First-principles data

crystal	space group	functional	energy of formation [eV per atom]
Ca₄PBr₅	#12	r2SCAN+rVV10	-2.12